At the r2SCAN+rVV10 level, the reaction F* + HfCp(NMe2)3 → NMe2* + Hf(C5H5)F(NMe2)2 (HfCp(NMe2)3 = (cyclopentadienyl)tris(dimethylamido)hafnium) on amorphous HfO2 with 6.7 F per nm² (1.19 nm² cell) (remark: one patch of a glass that a learned potential made; the saddle may be that of another motion; the slab has a lower form) shows an atoms-in-molecules (AIM) charge of the reacting F atom at the transition state of -0.78 e and an atoms-in-molecules (AIM) charge of the reacting N atom at the transition state of -1.25 e.